First-principles data

We ran HSE06 on a chlorine atom occupying an oxygen lattice site (ClO) in baddeleyite (ZrO2) (charge 0, spin 1/2, on the O site with 3 Zr at a mean 2.09 Å, about C1 symmetry, nucleus: Zr with 7 O at 2.03 to 2.32 Å, 4.02 Å from the atom with the most spin) (remark: not checked against measurements) and found that its quadrupole coupling eQVzz/h of ⁹¹Zr is -26.8 MHz and its field-gradient asymmetry η is 0.71.
When a nitrogen atom occupying an oxygen lattice site (NO) in monoclinic HfZrO4 (No. 7) (polar orthorhombic phase, Hf and Zr in alternate (001) planes, charge +2, spin 1/2, on the O site with 2 Hf and 1 Zr at a mean 2.11 Å, about C1 symmetry, nucleus: Zr with 7 O at 2.02 to 2.45 Å, 3.25 Å from the atom with the most spin) is calculated with r2SCAN on HSE06 geometries, the quadrupole coupling eQVzz/h of ⁹¹Zr is -56.5 MHz and the net spin on the atom (in its Voronoi cell) is 0.009 electrons.